DFT results

crystal; symmetry; case; functional; remark; result
BN; F-43m; Be on B's site, charge -1, no free-carrier scattering, 1e20 defects/cm³, 300 K, relaxation-time approximation; HSE06 (partly with r²SCAN force constants) + T-matrix and Boltzmann transport; "the same calculation in r2SCAN missed its lab check on dopants that give free carriers; the defect's scattering is probably a little low"; "phonon frequency (below which 50% of the heat is carried) 9.8 THz; phonon mean free path (below which 50% of the heat is carried) 340 nm"
monoclinic Ga2O3; -; gallium vacancy, charge +2, spin 3/2, on the Ga site with 4 O at a mean 1.84 Å, about C1 symmetry, nucleus: Ga with 6 O at 1.92 to 2.09 Å, 2.0 Å from the atom with the most spin; r²SCAN on HSE06 geometries; "a lower, rearranged state exists; the state is in doubt; the ground state is unsure"; "quadrupole coupling eQVzz/h of ⁶⁹Ga 11.4 MHz; net spin on the atom (in its Voronoi cell) -0.008 electrons"
(100)-oriented Si0.5Ge0.5 with a 2×1 surface whose dimer atoms each carry one H; -; etch step (*GeH)(*Si)2SiH + HF(g) → (*Si)2SiHF + *GeH2 (HF breaking the Si-Ge dimer bond), attack on the 2.46 Å bond of Si, initial distances to H, Si, Si and Ge of 1.49, 2.35, 2.36 and 2.46 Å respectively, 1.22 nm² slab cell; rev-vdW-DF2//r²SCAN+rVV10; "r2SCAN+rVV10 missed its lab check on barriers; one random arrangement of the alloy"; "activation barrier (from the adsorbed state) 1.27 eV; transition-state energy (relative to the separated reactants) 1.11 eV; reverse barrier 2.18 eV"
amorphous InZnO_x (In/Zn = 5/1); -; O atom (bonded to 3 In and 1 Zn at 2.04 to 2.17 Å), undefected host, quenched structure no. 1; LAK on r²SCAN geometries; "such values missed their lab check; a learned potential made the glass"; quadrupole coupling C_Q of ¹⁷O 1.71 MHz
isolated Kr⁰–Rb⁰ atom pair; -; different orbitals for different spins, lowest state found; scalar-relativistic LDA; unlike r2SCAN's; net number of unpaired spins (1.3 Å apart) 1
tetragonal (P42/nmc) HfO2 with Ca on 3.12% of the cation sites and compensating vacancies on 1.56% of the O sites; -; clamped to the polar phase's (001) plane at 0% biaxial strain, in its own lowest orientation, one quasi-random Hf31CaO63 cell; r²SCAN+rVV10; -; "mean Bader charge of Ca 1.58 e; mean Bader charge of Hf 2.73 e; mean Bader charge of O -1.37 e"
InGaZnO4 (amorphous, low density, 4.75 g/cm³); -; O atom (bonded to 3 In and 1 Ga at 1.95 to 2.62 Å), undefected host, quenched structure no. 5; r²SCAN with semicore states; "such values missed their lab check; a learned potential made the glass"; quadrupole coupling C_Q of ¹⁷O -3.67 MHz
GaMe3 adsorbed on fluorinated wurtzite ZnO(10-10), with 11.9 F per nm²; -; coverage 0.75 per nm², reacted: split into GaC2H6 (on F and O) and CH3 (on Zn), 1 Ga-C bond opened; r²SCAN+rVV10; "not checked against measurements; the surface is metastable, as it has a lower form; other products may be lower"; reactive adsorption energy from the gas (negative if exothermic) -1.56 eV
clean Mo(110); -; "reaction AlMe2* → AlMe* + Me* (further dissociation; following AlMe3 → AlMe2* + Me*; the grafted Al is bonded to three Mo of the surface), 1.12 nm² supercell"; r²SCAN+rVV10; -; "Bader charge of the reacting Al atom at the transition state 1.55 e; Bader charge of the reacting C atom at the transition state -0.69 e"
α-quartz SiO2; P3221; oxygen self-interstitial next to the oxygen self-interstitial, charge -1, spin 1/2, about C1 symmetry, nucleus: Si with 4 O at 1.61 to 1.62 Å, 2.92 Å from the atom with the most spin; PBEsol on HSE06 geometries; the isotropic part lacks core polarization; "isotropic ²⁹Si hyperfine coupling a 1.77 MHz; axial ²⁹Si hyperfine coupling b (A∥ = a + 2b) -0.54 MHz"
Hf(NH2)Cl adsorbed on the Hf/N-terminated HfN(100) surface; -; -; rev-vdW-DF2; the program warned about an electronic state; N-H bond length within the adsorbate 1.03 Å
loss of one H atom from adsorbed Rh(CH2CHCHCH2) to the Rh(111) surface, leaving Rh(CH2CHCCH2)* and H*; -; -; optB88-vdW//rev-vdW-DF2; this method puts whole depositions too far uphill; reaction energy (each species adsorbed separately) -0.02 eV